First-principles data

With GLLB-SC, we obtain for beta-Li3N [P63/mmc] a m_h* (harmonic average over directions) of 1.061 m₀.
Calculations on rhombohedral ZnYPS [R-3m] with LDA yield a m_h* (harmonic average over directions) of 0.289 m₀.
With HSE06, we obtain for tetragonal Zr2N2O [I4/mmm] (+3% biaxial strain in the (100) plane) (remark: doubtful) a m_h* (harmonic average over directions) of 0.634 m₀.
Calculations on triclinic C16H8N2 [P-1] (at 3 GPa) with SCC-DFTB+LJ (tight binding) (remark: doubtful) yield a m_h* (harmonic average over directions) of 6.944 m₀.
Calculations on rhombohedral In3LuSr2O8 [R-3m] with r2SCAN+rVV10 yield a m_h* (harmonic average over directions) of 2.047 m₀.
With r2SCAN, we obtain for tetragonal ordered Mg0.5Cd0.5Te [P-4m2] a m_h* (harmonic average over directions) of 0.347 m₀, a shear modulus (VRH average) of 13.90 GPa, a VRH-averaged elastic modulus E of 37.30 GPa, a C11 of 61.87 GPa and a C12 of 22.68 GPa.
Calculations on monoclinic Sr3TeS6 [C2/m] with rSCAN (remark: doubtful: the gap is so narrow that the bands may be inverted) yield a m_h* (harmonic average over directions) of 1.530 m₀.
With LDA, we obtain for tetragonal Cu2SrO2 [I41/amd] (+2% biaxial strain in the (100) plane) a m_h* (harmonic average over directions) of 0.751 m₀.
With r2SCAN+D3(BJ), we obtain for C2H4N4 [Cc] (remark: doubtful) a m_h* (harmonic average over directions) of 6.664 m₀.
With LDA, we obtain for rocksaline MoMgN2 (+0.5% uniaxial strain along [11-20]) a m_h* (harmonic average over directions) of 0.393 m₀, an energy difference ΔE with respect to the unstrained lattice of 0.347 meV/atom and a uniaxial tensile stress (negative in compression) of 2.639 GPa.
Calculations on LaYCN2O2 [P3m1] with LAK yield a m_h* (harmonic average over directions) of 2.160 m₀.
Calculations on tetragonal TiLi2MgS4 [I-42m] with PBEsol yield a m_h* (harmonic average over directions) of 1.548 m₀, a shear modulus (VRH average) of 12.91 GPa, a VRH-averaged elastic modulus E of 35.06 GPa, a C11 of 57.60 GPa and a C12 of 39.00 GPa.
With AM05, we obtain for monoclinic Sc2LuMg3N3O3 [C2/m] a m_h* (harmonic average over directions) of 0.256 m₀.
With LDA, we obtain for monoclinic TaScO4 [P21] (remark: doubtful) a m_h* (harmonic average over directions) of 3.361 m₀.
With PBEsol, we obtain for rhombohedral CdUO4 (+3% biaxial strain in the (0001) plane) a m_h* (harmonic average over directions) of 1.675 m₀, an energy difference ΔE with respect to the unstrained lattice of 13.08 meV/atom and an average in-plane normal stress (+ tensile, − compressive) of 5.264 GPa.
With SCAN, we obtain for trigonal Zn5CdSe2Te4 [P3m1] (on the lattice of MgZn5Se2Te4) a m_h* (harmonic average over directions) of 0.308 m₀.